Calculated properties

Formula  Space group  Theory  E_form of the lowest-energy stoichiometric antisite pair [eV]
ThCu₆Si₂ (thorium copper silicide)  P4/mmm  r²SCAN  0.39